First-principles data

| Formula | Space group | Case | Method | Remark | Density of states within about 0.4 eV of the Fermi level [states/eV per atom] |
|---|---|---|---|---|---|
| Hf$_2$Ge (hafnium germanide) | #140 | substitutional vanadium on the germanium site, 1-in-8 replacement | DFT-HSE06 | - | 0.546 |
| Ba3Nb2S7 | I4/mmm | neutral S vacancy (site 1 of 3), 24-atom cell | DFT-r2SCAN | doubtful: the average over energy may be far from the value at the Fermi level itself, and can even change the other way | 0.466 |
| La2Pt2SbP | P3m1 | neutral Sb vacancy, 24-atom cell | DFT-HSE06 | - | 0.380 |
| Ti3Ni2Si3 | Cmcm | neutral Ni vacancy, 48-atom cell | DFT-HSE06 | - | 0.429 |
| CaCuO$_2$ (calcium copper oxide) | #123 | substitutional scandium on the calcium site (ScCa), 1-in-8 replacement | DFT (LDA) | - | 0.164 |
| MgSc4Ir2Cu | R-3m | neutral Ir-on-Sc antisite (next to 1 Cu, 4 Ir, 3 Mg and 6 Sc), 32-atom cell | HISS | - | 0.464 |
| rock salt CdSe | - | substitutional lutetium on the cadmium site (LuCd), 1-in-16 replacement | DFT-PBEsol | - | 0.068 |
| Pd$_{13}$B$_2$ (palladium boride) | #2 | substitutional platinum on the palladium site (PtPd) (site 6 of 7), 1-in-26 replacement | DFT-r2SCAN | - | 0.950 |